Compound & Space group & Functional & Shear modulus [GPa] & Young's modulus [GPa] \\
\hline
rhombohedral LiZnSCl & No. 160 & r²SCAN & 19 & 51 \\
tetragonal Fe$_{2}$GeS$_{4}$ & No. 82 & r²SCAN & 27 & 69 \\
rhombohedral HgAsF$_{6}$ & No. 148 & r2SCAN+rVV10 & 7 & 20 \\
trigonal Zr$_{3}$VBeB$_{7}$ & No. 156 & r²SCAN & 228 & 519 \\
tetragonal Ag$_{2}$BeSnS$_{4}$ & No. 121 & r²SCAN & 22 & 60 \\
NaCaNb2O6 & Pmn21 & r²SCAN & 93 & 234 \\
triclinic PbPt$_{2}$O$_{4}$ & No. 2 & r2SCAN+rVV10 & 60 & 153 \\
monoclinic CoIrSb$_{5}$As & No. 12 & r²SCAN & 69 & 170 \\
tetragonal SrZnSnBi & No. 139 & r²SCAN & 19 & 49 \\
cubic Ba$_{2}$MgTaO$_{6}$ & No. 225 & r²SCAN & 68 & 172 \\
Ti2MoC2N & R-3m & r²SCAN & 214 & 522 \\
monoclinic Hg$_{2}$GaTe$_{3}$Br & No. 4 & r2SCAN+rVV10 & 11 & 29 \\